Within r2SCAN+rVV10, the reaction GeH3SiH3(g) → GeH3* + SiH3* (dissociative adsorption; GeH3 goes to the Si adatom and SiH3 to the Si rest atom) at an adatom and the nearest rest atom (bare Si and bare Si) on clean Si(111)-2x2, adatom model (1.54 nm² cell) is found to have a formed Ge-Si bond length in the final state (FS) of 2.38 Å and a length of the newly formed Si-Si bond in the product of 2.35 Å.